Computed values

| Crystal | Space group | System | Method | Remark | Electron effective mass [electron masses] |
|---|---|---|---|---|---|
| Ga2AlP2Sb | Imm2 | - | DFT-LDA | doubtful | 0.19 |
| hexagonal BaAl4O7 | P6_3/m | - | r2SCAN meta-GGA | - | 0.49 |
| rhombohedral InS | R-3m | sheet, 3 layers | rVV10 | - | 0.19 |
| orthorhombic Ba3CaTe2Se2 | Cmmm | - | HLE17 | doubtful | 0.49 |
| rhombohedral CdAt2 | R-3m | sheet, 2 layers | r2SCAN+rVV10 | doubtful | 0.17 |
| rhombohedral BaBi2O4 | R-3m | sheet, 2 layers | HISS | - | 1.29 |
| orthorhombic SrPb2TeSe2 | Imm2 | - | GGA-PBEsol | doubtful | 0.22 |
| Na2ZnPH | P21/m | - | GGA-PBEsol | - | 0.55 |
| monoclinic LaY2Ga3N6 | C2 | - | r2SCAN meta-GGA | - | 0.63 |
| monoclinic Pb3CdSeTe3 | Cm | - | HSE06 hybrid DFT | - | 0.20 |
| AgBSe2 | P-1 | - | PBEsol+D3(BJ) | - | 0.30 |
| tetragonal Ta2Ir2AlSb | I-42d | - | HSE06 hybrid DFT | doubtful | 0.30 |